{"compound": "hexagonal rhenium diboride", "space_group": "P63/mmc, hexagonal", "system": "C_{B} center, 1/16 substitution", "method": "PBEsol", "remark": "doubtful", "substitution energy [eV]": 1.55}
{"compound": "HfSnS4", "space_group": "Imma, orthorhombic", "system": "Sb_{S} center (next to 1 Hf and 2 Sn), 1/16 substitution", "method": "PBE", "substitution energy [eV]": 1.03}
{"compound": "ordered Sn0.5Si0.5O2", "space_group": "Cmmm, orthorhombic", "system": "Bi_{Sn} center, 1/4 substitution", "method": "r2SCAN", "substitution energy [eV]": 3.98}
{"compound": "AgSbTe2 (silver antimony telluride)", "space_group": "R-3m, rhombohedral", "system": "Pb_{Ag} center, 1/7 substitution", "method": "MACE-MPA-0 (machine-learned potential)", "substitution energy [eV]": -0.24}
{"compound": "K3GaO3", "space_group": "C2/m, monoclinic", "system": "Ba_{K} center (6-fold site), 1/12 substitution", "method": "PET-OMat-S+D3(BJ) (machine-learned potential)", "substitution energy [eV]": -0.34}
{"compound": "CuAu-I-type GaAs0.5Sb0.5", "system": "Si_{Ga} center, 1/16 substitution", "method": "PBEsol", "remark": "doubtful", "substitution energy [eV]": 1.10}
{"compound": "Be24HfMn", "space_group": "C2/m", "system": "Ga substituting for Be (site 5 of 10), 1 in 24", "method": "PBE", "substitution energy [eV]": 0.54}
{"compound": "ordered SnS1.25Se0.75", "space_group": "P1, triclinic", "system": "Cl_{S} center (site 5 of 5), 1/10 substitution", "method": "MACE-MPA-0+D3(BJ) (machine-learned potential)", "substitution energy [eV]": -0.81}